DFT results

When near-interface H interstitial in the o-HfO2(100)/a-Al2O3 stack (3.5 Å deep in the amorphous Al2O3 measured from interface #1, number of bonds: 1 to O for charge +1 e, 2 to Al for charge -1 e) is calculated with HSE (remark: one site in one model; a metastable level; this method missed its lab check), the E(0/-1) − E_v, orthorhombic HfO2 is 2.47 eV, the (0/-1) transition level below the conduction band minimum of orthorhombic HfO2 is 3.56 eV, the (0/-1) charge transition level above the VBM of amorphous Al2O3 is 2.04 eV and the E_c − E(0/-1), amorphous Al2O3 is 3.40 eV.
We ran PBEsol ΔSCF on r²SCAN geometries on a complex of oxygen at the fluorine position and interstitial fluorine in alpha-calcium difluoride (charge 0, atom: Ca with 7 F at 2.29 to 2.34 Å and 1 O at 2.67 Å, 2.7 Å from the defect) (remark: such values missed their lab check, which had only other elements; the ground state's spin is unsure) and found that its Ca 2p core-electron binding energy shift (ΔCEBE) relative to the pristine lattice is 0.20 eV.
When wurtzite AlN co-doped with In (8.33% of cation sites) and Lu (8.33% of cation sites) (zero stress, single Al40In4Lu4N48 SQS, lowest-energy unconstrained switching path found, 48 f.u. reversed) is calculated with HSE06 on r²SCAN+rVV10 geometries, the calculated energy band gap (at the transition state) is 4.08 eV.
When the ligand transfer Cl* + HCOOH → HCOO* + HCl, which hands HCOO to a top Hf atom (originally bonded to 4 O and 3 Cl) on chlorinated (-111) facet of m-HfO2 carrying 9.2 Cl per square nanometre (surface area of 1.31 nm² per cell) is calculated with r²SCAN+rVV10 (remark: not checked against measurements; a far lower form of the product probably exists; includes the strain of a crowded layer), the ΔE from separated reactants to adsorbed products, prior to desorption is 0.45 eV.
We ran HSE06 ΔSCF on r²SCAN+rVV10 geometries on an I atom (in HfI3; bonded to Hf; accepting an H bond from O; one of 3 alike) of the adsorbed product of the step O-H* + HfI4 → O-HfI3* + HI on hydroxylated α-Al2O3(0001), with 15.3 bridging OH per nm² (coverage 0.73 per nm²) (remark: its lab check passed, but had no case like this; the product may have lower forms) and found that its I 3d5/2 BE (vs. E_vac of the adsorbate-free surface, one-point calibration to experiment) is 623.37 eV.
We ran transition-state theory with Eckart tunneling on ωB97M-V//ωB97X-D3(BJ) on the gas-phase abstraction Mo((CH3)3CN)2Cl2 + OH → Mo(CH3C(CH2)(CH3)N)((CH3)3CN)Cl2 + H2O (remark: not checked against measurements) and found that its log10 of the reaction efficiency k/k_coll at 100 °C in the high-pressure limit is -3.5, its log10 of the reaction efficiency k/k_coll at 200 °C in the high-pressure limit is -3.6, its log10 of the reaction efficiency k/k_coll at 300 °C in the high-pressure limit is -3.7 and its log10 of the reaction efficiency k/k_coll at 400 °C in the high-pressure limit is -3.7.
When the etch step CCl4(g) → CCl3 (near the surface, with no covalent bond to it) + Cl (on 1 Sn), where the CCl3 is held as a cation (CCl4 breaking its C-Cl bond) on rutile-structured SnO2 (110) surface without adsorbates (simulation cell of 1.29 nm²) is calculated with r²SCAN+rVV10 (remark: sensitive to the slab's thickness), the ZPE correction to the activation energy from the adsorbed state is 0.00 eV, the zero-point vibrational energy (ZPVE) contribution to the transition state energy relative to isolated reactants is 0.02 eV and the zero-point energy correction to the adsorption energy prior to reaction is 0.02 eV.
When an O atom (bonded to 3 Ga; 3.20 Å from the defect) at interstitial H (charge +1; as a hydroxyl; nearest metals Ga at 2.5 Å, Ga at 2.6 Å, Ga at 2.6 Å, Ga at 2.7 Å and Ga at 3.3 Å) in amorphous Ga-Zn oxide (Ga:Zn = 5:1) is calculated with r²SCAN (remark: not checked against measurements; a learned potential made the glass; includes a lasting rearrangement of the glass; without the cell's charged background, about 0.2 eV higher per unit of positive charge; with the core hole its sign may differ), the ΔE_B(O 1s, initial state) with respect to the pristine-film O average is -0.11 eV and the initial-state O 1s core-level binding energy shift relative to the same atom in the defect-free structure is 0.00 eV.